Simulation summary

HSE06 predicts that the Mg_{Si}–H_{i} pair in 4H-SiC (space group P6_3mc) (4H polytype, charge 0, spin 1/2, on the quasi-cubic site of Si, about C1 symmetry, nucleus: C with 4 Si at 1.88 to 1.90 Å, 2.84 Å from the atom with the most spin) has a principal ¹³C hyperfine value (smallest in size) of 1.73 MHz, a principal ¹³C hyperfine value (middle in size) of 1.81 MHz, a principal ¹³C hyperfine value (largest in size) of 33.3 MHz and a core-polarization part of the isotropic ¹³C hyperfine coupling of -11.9 MHz.
PBE0-D3(BJ) gives gaseous BH2(OMe) a dipole moment of 1.63 D, a HOMO energy of -8.62 eV, a theoretical HOMO-LUMO gap of 8.11 eV, a zero-point energy of 167.5 kJ/mol, a standard entropy at 298 K of 268 J/(mol K) and a harmonic wavenumber of the strongest infrared band of 1401 cm-1.
a mean-field microkinetic model on optB88-vdW//rev-vdW-DF2 (worse than guessing on published processes) predicts that thermal ALD of TiSi2 on Si-terminated C54-TiSi2(111) from TiBr4, then Si2Cl6, then H2 (doses: 10 Pa for 2 s then 100 Pa for 10 s then 100 Pa for 10 s, with 5 s purges) (remark: this model missed its lab check; saturation is unsure, as dense layers rebuild the surface; no growth of TiSi2; that may be false, as this functional puts deposition too far uphill; not yet steady) has a net Si growth per cycle (300 °C) of -0.0052 atoms/nm² and a net Ti growth per cycle (300 °C) of 0.00 atoms/nm².
PBEsol ΔSCF on r2SCAN+rVV10 geometries gives a surface Mo atom (bonded to H and 10 Mo; level with the adsorbate-free surface's top heavy atom; one of 2 alike) beside the adsorbed product of the step BH3 → BH2* + H* on clean Mo(110) (coverage 0.89 per nm²) (remark: its lab check passed, but had no case like this; the product may have lower forms) a core-level Mo 3d5/2 binding energy (from the Fermi level, calibrated to one measured line) of 227.71 eV and a core-level Mo 3d5/2 binding-energy shift (relative to the substrate's own line) of -0.18 eV.
r2SCAN predicts that a Zn atom (bonded to 4 O; 2.60 Å from the defect) at interstitial H (charge -1; as a hydroxyl; nearest metals Ga at 2.6 Å, Zn at 2.6 Å, Zn at 2.7 Å, In at 3.0 Å and Ga at 3.2 Å) in InGaZnO4 in the amorphous state (remark: not checked against measurements; a learned potential made the glass; it may ionize in a larger cell; metals trap two of the electrons, and in HSE06 such forms are almost never as stable as charge +1; includes a lasting rearrangement of the glass; without the cell's charged background, about 0.2 eV higher per unit of positive charge; with the core hole its sign may differ) has an initial-state Zn 1s binding-energy shift (relative to its element's mean in the defect-free film) of -0.19 eV and an initial-state Zn 1s binding-energy shift (relative to the same atom without the defect) of -0.09 eV.
r2SCAN ΔSCF on r2SCAN+rVV10 geometries predicts that an O atom (in H5HfO3Si; bonded to H and Hf; accepting an H bond from O; one of 2 alike) of the adsorbed product of the step Hf-O-H* + SiH3(NiPr2) → Hf-O-SiH3* + HNiPr2 (earlier: HfCl4 binds at O-H and loses Cl as HCl, then H2O replaces the grafted group's Cl with OH, releasing HCl (three times)) on α-cristobalite SiO2(101) with 4.9 single silanols per nm² (coverage 0.61 per nm²) (remark: not checked against measurements; the product may have lower forms) has a core-level O 1s binding-energy shift (relative to O bonded to 2 H in gaseous H2O) of -2.21 eV, an initial-state part of the O 1s shift (relative to O bonded to 2 H in gaseous H2O) of 0.34 eV and a final-state (screening) part of the O 1s shift (relative to O bonded to 2 H in gaseous H2O) of -2.55 eV.
harmonic transition-state theory on optB88-vdW//rev-vdW-DF2 predicts that the surface reaction Ti(cyclo[CCHCHCHCHCH])(ads) → Ti(ads) + cyclo[CCHCHCHCHCH](ads) on Al3Ti(110) (Al termination) (remark: the same calculation in rev-vdW-DF2 missed its lab check on barriers; the saddle has no imaginary mode on a rigid slab; the program warned about an electronic state) has a log10 of the forward rate constant in s⁻¹ (200 °C) of -6.1, a log10 of the forward rate constant in s⁻¹ (300 °C) of -2.7, a log10 of the forward rate constant in s⁻¹ (400 °C) of -0.2 and a log10 of the backward rate constant in s⁻¹ (300 °C, per site at unit coverages) of 9.2.
DD-r2SCAN gives a Zn_{Al} center in AlN (net spin 1 μB at charge 0 and 0 μB at charge -1) (remark: such barriers missed their lab check, and real ones can be far lower) a Marcus capture barrier (hole capture at charge -1) of 0.12 eV.
PBEsol on r2SCAN geometries gives Mo on W's site at the top of the slip by 1/2[11-1] on (112) in W (space group Im-3m) (remark: not checked against measurements) a segregation energy (on the site nearest the fault plane, negative if bound) of -0.064 eV.
optB88-vdW//rev-vdW-DF2 gives I-covered tetragonal WSi2(112) surface with Si termination (atomic I adlayer) (1.24 nm² cell) (remark: not checked against measurements) a mean formation energy per adsorbate (0.8 per nm², against I2(g)) of -1.66 eV, a mean formation energy per adsorbate (1.6 per nm², against I2(g)) of -1.66 eV, a mean formation energy per adsorbate (3.2 per nm², against I2(g)) of -1.62 eV and a mean formation energy per adsorbate (4.8 per nm², against I2(g)) of -1.59 eV.
B2GP-PLYP-D3(BJ)//ωB97X-D3(BJ) gives gaseous SnF2Br (name: bromodifluorotin) (remark: not checked against measurements) a vertical ionization energy of 10.21 eV, an adiabatic ionization energy of 9.29 eV, a vertical electron affinity of 3.44 eV, an adiabatic electron affinity of 4.12 eV and an anion vertical detachment energy of 4.52 eV.
PBE0-D3(BJ)//ωB97X-D3(BJ) predicts that the gas-phase dissociative ionization e⁻ + EtNH2 → CH3CHNH2 + H⁺ + 2 e⁻ (parent molecule: ethylamine) has a thermochemical threshold energy at 0 K of 17.32 eV.